DFT results

Sc2HfIn3 in P4/mmm by r2SCAN => lattice constant a 3.176 Å, lattice constant c 13.00 Å
AgCuIn2Se4 in I-42m by r2SCAN => lattice constant a 5.952 Å, lattice constant c 11.84 Å
FeBiO4 (iron bismuth oxide) in No. 109, (110) face, 4.8 Å thick layer by PBEsol => ionization potential 5.85 eV
Mn-Co-Al compound MnCo2Al in No. 123, Co_{Al}×, 32-atom cell, μ_i = μ_i(pure element) by r2SCAN => formation energy 0.86 eV
Ca-Pt-In compound Ca3Pt8In in No. 8, Sc_{Ca} (next to 4 Ca and 12 Pt), 1 out of 9 by r2SCAN => density of states within about 0.4 eV of the Fermi level 0.465 states/eV per atom
Ti-Au-Al compound Ti5Au2Al in No. 139 by PBEsol => bulk modulus 134 GPa
Mg-Zn-Ga compound Mg6ZnGa in No. 12, Mg_{Zn}×, 32-atom host supercell by r2SCAN => density of states within about 0.4 eV of the Fermi level 0.360 states/eV per atom
Pt2CuAl in P4/mmm by LDA => density of states within about 0.4 eV of the Fermi level 0.214 states/eV per atom
HfSbSe4 in No. 12 by r²SCAN+D3(BJ) => lattice constant a 14.08 Å, lattice constant b 3.774 Å, lattice constant c 6.754 Å, density 6.489 g/cm³, mean distance to the nearest neighbour 2.691 Å, β of the conventional cell 118.5 °
Zr-Ag-In compound Zr6AgIn in No. 200, Va_{In}×, 32-atom cell, μ_i = μ_i(pure element) by LDA (remark: doubtful: it includes the strain energy of another functional's geometry) => formation energy 4.29 eV
TaNb2MoSe8 (tantalum niobium molybdenum selenide) in No. 25, Mo_{Se}× (site 4 of 4), 24-atom host supercell by MS-B86bl => density of states within about 0.4 eV of the Fermi level 0.467 states/eV per atom
V5W3Sn in Imm2 by r2SCAN => density 11.33 g/cm³, mean distance to the nearest neighbour 2.583 Å, lattice constant a 3.133 Å, lattice constant b 9.324 Å, lattice constant c 9.285 Å, mean distance from V to its 2 nearest neighbours 2.575 Å
Nb5Te4 (niobium telluride) in No. 87, Re_{Nb} (12-fold site), 1 out of 25 by vdW-DF2 => density of states within about 0.4 eV of the Fermi level 0.553 states/eV per atom
kapellasite (H6Cu3ZnO6Cl2), Va_{O}×, 36-atom host supercell by vdW-DF2 => net spin moment of the cell 4.003 μB, largest spin moment on one atom 0.624 μB
MgSeO4 in Pnma, Au substituting for Mg, 1 in 8 by r2SCAN => net spin moment of the cell 1 μB, largest spin moment on one atom 0.566 μB
Sc5SnTe5 in C2/m by SevenNet-l3i5 (machine-learned potential) => shear modulus (Hill average) 21.13 GPa, Young's modulus (Hill average) 54.72 GPa, Poisson's ratio (Hill average) 0.295, longitudinal speed of sound in a polycrystal 3.709 km/s, transverse speed of sound in a polycrystal 1.999 km/s, elastic Debye temperature 218.7 K
CaNi3Si2 in P6/mmm by r²SCAN+rVV10 => density of states within about 0.4 eV of the Fermi level 0.532 states/eV per atom
LaScC in Pmmn, (010) surface, 18.3 Å film by vdW-DF3-opt1 => density of states within about 0.2 eV of the Fermi level 1.032 states/eV per atom
LaCuO3 (lanthanum copper oxide) in No. 14, (100) face, 12.8 Å thick layer by HSE06 => electron affinity 2.58 eV
Cs2AgF4 (cesium silver fluoride) in No. 139, (100) face, 11.1 Å thick layer by LDA => surface energy 0.38 J/m2
Mn2V3O8 (manganese vanadium oxide) in No. 12, Mn_{V}× (site 1 of 2), 26-atom host supercell by r²SCAN+rVV10 (remark: doubtful: the average over energy may be far from the value at the Fermi level itself, and can even change the other way) => density of states within about 0.4 eV of the Fermi level 0.248 states/eV per atom
CsBiN in C2/m, (010) surface, 8.1 Å film by HSE12s+SOC => density of states within about 0.2 eV of the Fermi level 0.500 states/eV per atom
Hf3Rh4In in R-3m, neutral Rh vacancy (8-fold site), 32-atom cell by OFR2 => density of states within about 0.4 eV of the Fermi level 0.632 states/eV per atom
Sc3HfCu2 in P4/mmm, (110) surface, 9.0 Å film by vdW-DF3-opt1 => calculated band gap 0.00 eV